Simulation summary

Zr4Ca5O13 (Cmc21, #36) was studied in r2SCAN+rVV10 with PBEsol's Born charges and ε∞ (remark: not checked against measurements), where its static ε_r (at 0 K) equals 27.3.